Calculated properties

compound, symmetry, system, functional, remark, theoretical band-gap energy [eV], experiment
TiGeSi2O8, Immm, -, HSE, -, 3.43, -
paraelectric hexagonal YMnO3, P63/mmc, -, revTPSS, -, 0.00, "YMnO3 (hexagonal, P63cm): optical gap 1.28 eV (single crystal, 298 K, absorption edge)"
ScGeSbTe4, F222, I-4m2 order, SCAN, doubtful: the gap is so narrow that the bands may be crossed or inverted, 0.12, -
NiPd2Si6, P-3m1, -, LAK, -, 0.00, -
W2CdZnO8, P2, -, r²SCAN, -, 3.34, -
GaBO2S, Ima2, +3.6% shear strain between [010] and [001], GW (G0W0 from PBEsol), -, 3.27, -
BiSbSeTe2, R3m, -, PBE+D3(BJ), doubtful: the gap is so narrow that the bands may be crossed or inverted, 0.13, -
AlTi3N, Pm-3m, +2% axial strain in the [110] direction, GGA-PBEsol, -, 0.00, -